Compound  Symmetry  Theory  Remark  Result
Cd3 In1  #221  PBE  -  density of states within about 0.2 eV of the Fermi level 0.365 states/eV per atom; mean Fermi velocity 12.90 10⁵ m/s; shear modulus (Hill average) 4.35 GPa; Young's modulus (Hill average) 12.57 GPa; elastic constant C11 53.72 GPa; elastic constant C12 29.39 GPa
As1 Ga3 Sb2  #156  LDA  doubtful  density of states within about 0.2 eV of the Fermi level 0.035 states/eV per atom